DFT results

Crystal, Symmetry, Case, Functional, Remark, Result
K2TeI6, P21/c, K vacancy, r²SCAN+rVV10 with HSE06 band edges, further charges may be stable, emission width at 300 K (electron capture at charge 0) 0.53 eV
C14 Laves phase TiFe2, P63/mmc, "(0001) surface, ending in half a plane of Fe over Ti", r²SCAN, -, tensile surface stress averaged over directions 1.7 N/m
Ca5CuO6(111) slab, C2/m, "Ca2O2 termination above CaCuO2, from the bulk band edges", HSE06, -, electron affinity 1.47 eV
Hf0.857Mo0.143S2, P-3m1, substitutionally disordered alloy, r²SCAN+rVV10, -, mixing energy 25.4 meV/atom; interaction parameter 0.622 eV per shared site; net spin moment 0.06 μB/atom; density 5.85 g/cm³; volume above Vegard's law 0.7 %
Co2Mn0.5V0.5Al, Fm-3m, substitutionally disordered alloy, r²SCAN, -, volume 11.6 Å³ per atom
hexagonal barium aluminate, P63, "titanium-on-aluminum substitution (TiAl), site 6c at 0.15 0.33 0.7", r²SCAN with HSE06 band edges, -, transition level above valence band (+1/0) 4.91 eV; transition level below conduction band (+1/0) 0.89 eV; transition level above valence band (0/-1) 5.79 eV; transition level below conduction band (0/-1) 0.01 eV
ZrCuGe2, P4/nmm, isolated Rh solute atom, r²SCAN, it replaces Cu, heat of solution at saturation 0.64 eV; change of volume 3.5 Å³ per solute atom
Ba2SrWO6, C2/m, "(11-1) surface, ending in O over 2 Ba, from the bulk band edges", HSE06, -, electron affinity 0.65 eV
Ag2NiCr3Se8, R-3m, "(10-11) surface, ending in half a plane of Cr over Ag", r²SCAN, -, outer atoms move out from slab middle (Cr) -0.40 Å
osmium sesquisilicide, Pbcn, "antimony-on-silicon substitution (SbSi), site 8d at 0.13 0.4 0.4, in the growth that favours it most", r²SCAN with HSE06 band edges, -, formation energy with Fermi level in mid gap 1.11 eV
kappa-alumina, -, "chlorine-on-oxygen substitution (ClO), site 4a at 0.02 0.17 0.14, in the growth that favours it most", r²SCAN with HSE06 band edges, -, formation energy with Fermi level in mid gap 1.64 eV
Y5Ge4(001) slab, Cmce, 2 Y termination above Ge, r²SCAN, -, surface energy 1.10 J/m²